gas-phase dissociative electron attachment e⁻ + RhCp(chd) → RhCp⁻ + chd, chd: 1,3-cyclohexadiene
functional: B2GP-PLYP-D3(BJ)//ωB97X-D3(BJ)
remark: not checked against measurements
thermochemical threshold E_th(0 K): 3.26 eV

gas-phase dissociative ionization e⁻ + CH2NHMe → CH2=NH + CH3⁺ + 2 e⁻, parent molecule: methylaminomethyl radical
functional: PBE0-D3(BJ)//ωB97X-D3(BJ)
remark: not checked against measurements
thermochemical threshold E_th(0 K): 11.04 eV

gas-phase dissociative electron attachment e⁻ + SiMe(OMe)2 → Si(OMe)2 + CH3⁻
functional: PBE0-D3(BJ)//ωB97X-D3(BJ)
remark: not checked against measurements
thermochemical threshold E_th(0 K): 1.90 eV

gas-phase dissociative electron attachment e⁻ + YH(OMe)2 → YH(OMe) + OCH3⁻
functional: r²SCAN-D4//ωB97X-D3(BJ)
remark: not checked against measurements
thermochemical threshold E_th(0 K): 3.30 eV